Li4PaHf3S8 (R-3m) / r2SCAN / N(E<sub>F</sub>): 0.29 per eV per atom